DFT results

compound; symmetry; case; theory; remark; result
delafossite ScCuO2; R-3m; +0.5% biaxial strain in the (11-20) plane; PBEsol; -; lowest optical phonon frequency at Γ (imaginary shown as negative) 134.6 1/cm
BaIr2BAs; I4mm; -; HSE06; -; lowest optical phonon frequency at Γ (imaginary shown as negative) 80.60 1/cm
Ag2Ga2S3Te; C2; +1.5% biaxial strain in the (010) plane, other dimensions held; r2SCAN; -; lowest optical phonon frequency at Γ (imaginary shown as negative) 29.17 1/cm
Cr2MoFe; Fm-3m; -; r2SCAN; "not the ground state; doubtful"; lowest optical phonon frequency at Γ (imaginary shown as negative) 230.9 1/cm
BaSrZn; P4/mmm; -; PBEsol; -; "lowest optical phonon frequency at Γ (imaginary shown as negative) 30.21 1/cm; phonon resistivity ρ_ph perpendicular to c at T = 300 K 35.03 uOhm cm; c-axis resistivity due to electron-phonon scattering at 300 K 57.86 uOhm cm; EPC constant λ 0.392; mean free path l_e of conduction electrons at 300 K 4.961 nm"
BaAg2Ga; R-3m; -; PBEsol; -; lowest optical phonon frequency at Γ (imaginary shown as negative) 41.40 1/cm
Pb3SnSe4; R-3m; -3% biaxial strain in the (0001) plane; r2SCAN; -; lowest optical phonon frequency at Γ (imaginary shown as negative) -29.53 1/cm
CaAgCuSi2; I-4m2; at 3 GPa; r2SCAN; -; lowest optical phonon frequency at Γ (imaginary shown as negative) 112.7 1/cm
Hf2Pd3Ag; P4mm; -; r2SCAN; -; lowest optical phonon frequency at Γ (imaginary shown as negative) 77.12 1/cm
Al3GaSb2Bi2; Fmm2; -2% uniaxial strain along [010]; r2SCAN; -; lowest optical phonon frequency at Γ (imaginary shown as negative) 53.31 1/cm
LiScCu4; F-43m; -; r2SCAN; -; lowest optical phonon frequency at Γ (imaginary shown as negative) 116.2 1/cm
CsCl-type RhAl; -; -2% biaxial strain in the (111) plane; optPBE-vdW; -; lowest optical phonon frequency at Γ (imaginary shown as negative) 249.1 1/cm
AlB2-type ZrB2; P6/mmm; -2.4% uniaxial strain along [1-100], other dimensions held; PBEsol; -; lowest optical phonon frequency at Γ (imaginary shown as negative) 462.2 1/cm
B1 InAs; -; -1% biaxial strain in the (001) plane; PBEsol; -; lowest optical phonon frequency at Γ (imaginary shown as negative) 113.0 1/cm
ScO2; P-1; +3% uniaxial strain along [001]; r2SCAN; -; lowest optical phonon frequency at Γ (imaginary shown as negative) 70.88 1/cm
Ba4Ag; Pm-3m; -; PBEsol; -; lowest optical phonon frequency at Γ (imaginary shown as negative) 34.65 1/cm
LaAg2GeSi; I4mm; -1.2% biaxial strain in the (001) plane; SevenNet-0 (machine-learned potential); -; lowest optical phonon frequency at Γ (imaginary shown as negative) 80.04 1/cm
Sc6Bi2SbS3; C2/m; -; PBEsol; -; lowest optical phonon frequency at Γ (imaginary shown as negative) 70.12 1/cm
NiAlSb; F-43m; -; HISS; -; lowest optical phonon frequency at Γ (imaginary shown as negative) 216.4 1/cm
Ga3AlP3Sb; Amm2; -; GFN1-xTB (tight binding); -; lowest optical phonon frequency at Γ (imaginary shown as negative) 35.73 1/cm
La2PtCuC; P4/mmm; -; HSE06; -; lowest optical phonon frequency at Γ (imaginary shown as negative) 39.66 1/cm
LaLu4AgS8; R3m; -; PET-OMat-S (machine-learned potential); -; lowest optical phonon frequency at Γ (imaginary shown as negative) 41.40 1/cm
CdSn4S5; I4; -; SevenNet-l3i5 (machine-learned potential); -; lowest optical phonon frequency at Γ (imaginary shown as negative) 37.95 1/cm
BaSrAuGe; R3m; -; PET-MAD-S 1.6 (machine-learned potential); -; lowest optical phonon frequency at Γ (imaginary shown as negative) 60.78 1/cm
Ba2LaRuO6; R-3; +1% uniaxial strain along [11-20]; HSE06; not the ground state; lowest optical phonon frequency at Γ (imaginary shown as negative) 32.17 1/cm
CaAuO2; C2/m; -; r²SCAN+D3(BJ)-ATM; -; "lowest optical phonon frequency at Γ (imaginary shown as negative) 77.21 1/cm; average ε_∞ 7.013; n_avg (long-wavelength limit, mean over directions) 2.648"
ordered Cd0.2Zn0.8S; R3m; on the lattice of CdZn4Se5; PET-OMAD-S (machine-learned potential); -; lowest optical phonon frequency at Γ (imaginary shown as negative) 42.23 1/cm
Cu2ZnSnSe4; I-42m; +2% biaxial strain in the (110) plane, other dimensions held; PBEsol; -; lowest optical phonon frequency at Γ (imaginary shown as negative) 60.76 1/cm
Cu2InAlSe4; I-4; -; LDA; -; lowest optical phonon frequency at Γ (imaginary shown as negative) 59.91 1/cm
InBiTe2; R3m; -; r2SCAN; -; "lowest optical phonon frequency at Γ (imaginary shown as negative) 47.86 1/cm; Tr(κ_L)/3 at 300 K 0.712 W/(m·K); lattice thermal conductivity perpendicular to the c axis at 300 K 0.904 W/(m·K); average lattice thermal conductivity of the isotopically pure crystal at 300 K 0.713 W/(m·K)"
Hf3S2Se2Te2; P3m1; -; r²SCAN+rVV10; -; lowest optical phonon frequency at Γ (imaginary shown as negative) 16.68 1/cm
Cd5HgSe4Te2; P3m1; -; PBEsol; -; "lowest optical phonon frequency at Γ (imaginary shown as negative) 18.10 1/cm; Tr(κ_L)/3 at 300 K 2.116 W/(m·K); lattice thermal conductivity perpendicular to the c axis at 300 K 2.260 W/(m·K); average lattice thermal conductivity of the isotopically pure crystal at 300 K 2.137 W/(m·K)"